First-principles data

W (tungsten) (Im-3m), ordered La-for-W substitution (1 per 16 W sites), neutral W15La cell of symmetry Pm-3m
functional: DFT (r2SCAN)
remark: good to about 1 Å³
volume change per La atom relative to the pure host: 8.0 Å^3